Ti2Ga3 (space group P4/m), cell and coordinates from the r²SCAN meta-GGA by HSE06 + Boltzmann transport with a constant relaxation time (remark: the same calculation in r2SCAN missed its lab check on Hall coefficients for a constant mean free path; the mean Hall coefficient's sign depends on the scattering that is assumed) -> initial slope dρ_H/dB of the ordinary Hall resistivity for B ∥ a at 295 K (negative if electron-like) 0.875 ×10⁻¹⁰ m³/C, low-field ordinary R_H (295 K, H ∥ c) -1.51 ×10⁻¹⁰ m³/C, direction-averaged initial slope dρ_H/dB of the ordinary Hall resistivity at 295 K (negative if electron-like) 0.080 ×10⁻¹⁰ m³/C
elementary step *SiH2Cl → *SiHCl + *H on the Ni/Si-terminated (010) facet of NiSi in the cell setting with b < a < c by rev-vdW-DF2 (remark: the barrier may be too low, as DFT didn't follow the whole path) -> transition-state Si–H bond length for the bond being broken 2.59 Å, absolute value of the transition-state imaginary frequency, frozen slab 382 cm-1, net charge on the adsorbate at the saddle point (Bader partitioning) -0.07 e, zero-point energy correction to the forward activation energy -0.08 eV